Simulation summary

A carbon–vacancy defect pair (C$_\text{O}$–v$_\text{O}$) in monoclinic Ga$_{2}$O$_{3}$ was studied in DFT-r2SCAN, where its transition level above valence band (+2/0) equals 1.87 eV and its transition level above valence band (0/-2) equals 2.80 eV.